First-principles data

ZnTe, doped with 10^19.3 cm⁻³ P, grown at 1000 °C with anion share 0.3; our DFT code (r2SCAN) (remark: in holes, at the solubility limit); base-10 logarithm of the doping limit per cm³: 20.36
4H-SiC, doped with 10^20.2 cm⁻³ Al, grown at 2100 °C with anion share 1; HSE06 defect energies in mass action (remark: in holes, at the solubility limit); base-10 logarithm of the doping limit per cm³: 19.20
SnSe doped to 10^17.5 cm⁻³ with sodium and grown at 300 °C with the anion chemical potential a fraction 1 of the way from the anion-poor to the anion-rich limit; our DFT code (r2SCAN) (remark: in holes, at the solubility limit); base-10 logarithm of the doping limit per cm³: 19.93
WS2 doped to 10^15.8 cm⁻³ with titanium and grown at 1100 °C with the anion chemical potential a fraction 0.7 of the way from the anion-poor to the anion-rich limit; VASP (PBEsol) (remark: in holes, at the solubility limit); base-10 logarithm of the doping limit per cm³: 18.58
SnS doped to 10^19.5 cm⁻³ with sodium and grown at 650 °C with the anion chemical potential a fraction 1 of the way from the anion-poor to the anion-rich limit; HSE (33% exact exchange) defect energies in mass action (remark: in holes, at the solubility limit); base-10 logarithm of the doping limit per cm³: 20.13
GaAs doped to 10^19 atoms/cm³ with beryllium and to 10^18.2 atoms/cm³ with tellurium (grown at 600 °C, anion share 0.55); VASP (PBEsol) (remark: in holes, at the solubility limit); base-10 logarithm of the doping limit per cm³: 20.54
GaAs doped to 10^17.85 cm⁻³ with zinc, grown at 600 °C in 10^−1 bar of hydrogen with the anion chemical potential a fraction 0.38 of the way from the anion-poor to the anion-rich limit, and subsequently annealed at 400 °C; VASP (PBEsol with hybrid band edges) (remark: in holes, at the solubility limit); base-10 logarithm of the doping limit per cm³: 19.23
BP, doped with 10^19 cm⁻³ Be, grown at 1100 °C with anion share 0.5; our DFT code (r2SCAN) (remark: in holes, at the solubility limit); base-10 logarithm of the doping limit per cm³: 19.13
GaSb, doped with 10^18.87 cm⁻³ Zn, grown at 400 °C with anion share 0.6; HSE (33% exact exchange) defect energies in mass action (remark: in holes, at the solubility limit); base-10 logarithm of the doping limit per cm³: 20.28
Ge, doped with 10^20.27 cm⁻³ Ga, grown at 720 °C; HSE (25% exact exchange in Si, 33% in Ge) defect energies with mass action (remark: in holes, at the solubility limit); base-10 logarithm of the doping limit per cm³: 20.57